compound & symmetry & system & theory & remark & result \\
\hline
TaS$_4$ & C2/c & substitutional iodine on the sulfur site (site 4 of 4), on 1 of 32 sublattice sites & DFT (LDA) & - & calculated largest energy gap near the Fermi level 0.364 eV; calculated HOMO-LUMO energy gap ΔE$_{HL}$ 0.000 eV \\
Al4PAs2Sb & I-42m & Ga substituting for Al, 1 in 16 & DFT (r2SCAN) & - & calculated largest energy gap near the Fermi level 1.510 eV; calculated HOMO-LUMO energy gap ΔE$_{HL}$ 1.510 eV \\
Au$_4$La & I4/mmm & - & hybrid DFT (HSE06) & - & electronic DOS in a window of about ±0.4 eV centered on the Fermi energy 0.311 states/eV per atom; shear modulus (VRH average) 17.74 GPa; E$_{Hill}$ 50.23 GPa; elastic modulus C$_{11}$ 137.9 GPa; elastic modulus C$_{12}$ 94.52 GPa; elastic modulus C$_{13}$ 74.03 GPa \\
Ti$_3$CaBa$_2$F$_{18}$ & Immm & - & vdW-DF-cx & doubtful: it includes the strain energy of another functional's geometry & BaTiF$_6$–CaTiF$_6$ mixing energy (Fm$\bar{3}$m endmembers as reference) 9.856 meV atom⁻¹ \\
Hf$_3$CaN$_4$ & P6$_3$/mmc & neutral calcium vacancy defect, 48-atom simulation cell & DFT (r2SCAN) & - & electronic DOS in a window of about ±0.4 eV centered on the Fermi energy 0.202 states/eV per atom \\
Nb$_2$HfN$_3$ & P$\bar{6}$m2 & - & DFT-PBEsol & - & electronic DOS in a window of about ±0.4 eV centered on the Fermi energy 0.284 states/eV per atom \\
PtIrYSi$_2$ & P4/nmm & (1 0 0) slab, 10.2-Å-thick slab & hybrid DFT (HSE06) & - & calculated energy band gap 0.0 eV \\
Pd$_2$YSi & Pnma & (1 0 0) slab, 10.9-Å-thick slab & r2SCAN+SOC & - & workfunction 4.5 eV \\
HgZn$_3$Se$_2$Te$_2$ & Cm & - & DFT-PBEsol & - & conduction-band effective mass 0.05 m₀ \\
beta-GaAgO$_2$ & - & (1 0 0) slab, 13.6-Å-thick slab & r2SCAN+rVV10 & - & CBM depth below vacuum 5.3 eV \\
AlNb$_2$C MAX phase & - & substitutional platinum on the aluminum site, on 1 of 8 sublattice sites & DFT-PBEsol & - & electronic DOS in a window of about ±0.4 eV centered on the Fermi energy 0.412 states/eV per atom \\
Pd$_2$MgSr & R$\bar{3}$m & - & vdW-DF-C09 & - & formation energy per atom -0.6 eV atom⁻¹ \\
CoCuIn & Cmcm & - & PBEsol+DMFT & - & highest long-lived on-site d-electron moment in the paramagnetic (PM) phase 0.825 Bohr magnetons; largest instantaneous d-shell magnetic moment 1.574 Bohr magnetons \\
B4PAsSb2 & R3m & - & r2SCAN+SOC & - & calculated energy band gap 0.6 eV \\
SnLiBr$_3$ & - & neutral lithium vacancy defect in a sheet, 20-atom simulation cell & hybrid DFT (HSE06) & doubtful & E$_{vac}$ − E$_{VBM}$ 6.3 eV \\
1T-VS$_2$ & - & substitutional carbon on the sulfur site, on 1 of 18 sublattice sites & rVV10 & - & ΔE$_{sub}$ 3.1 eV \\
Sc4TiN5 & I4/mmm & neutral Ti vacancy, 50-atom cell & DFT (r2SCAN) & - & electronic DOS in a window of about ±0.4 eV centered on the Fermi energy 0.084 states/eV per atom \\
LiCsTeBr$_2$Cl$_4$ & C2 & - & BLYP+D3(BJ) & - & conduction-band effective mass 1.36 m₀ \\
TiZr$_2$HfN$_2$ & Amm2 & - & PBEsol+DMFT & - & highest long-lived on-site d-electron moment in the paramagnetic (PM) phase 0.072 Bohr magnetons; largest instantaneous d-shell magnetic moment 1.503 Bohr magnetons; m*/m$_{band}$ 1.055 \\
Y4Sc3 & I4/mmm & (101) surface, 3.4 Å film & DFT-PBEsol & - & average nearest-neighbor distance 3.263 angstrom; height difference between the highest and lowest nuclei in the film 2.876 angstrom; min. internuclear distance 3.111 angstrom \\
Zn$_8$Pd & I4/mmm & (1 1 0) slab, 11.5-Å-thick slab & hybrid DFT (HSE06) & - & electronic DOS in a window of about ±0.2 eV centered on the Fermi energy 0.228 states/eV per atom \\
In$_3$P$_2$Sb & Cm & substitutional cadmium on the indium site (site 6 of 6), on 1 of 18 sublattice sites & DFT (LDA) & doubtful: it includes the strain energy of another functional's geometry & ΔE$_{sub}$ 0.5 eV \\
NbCoGe & F-43m & (110) surface, 10.0 Å film & HISS & - & calculated energy band gap 0.5 eV \\
MoCrNa$_2$O$_4$ & P2/m & substitutional tungsten on the molybdenum site, on 1 of 4 sublattice sites & DFT (r2SCAN) & doubtful & a 5.396 angstrom; lattice parameter b 2.971 angstrom; cell parameter along the c axis 5.629 angstrom; average distance from the dopant site to its 6 nearest neighbors 2.134 angstrom; relative change in volume per atom 0.950 % \\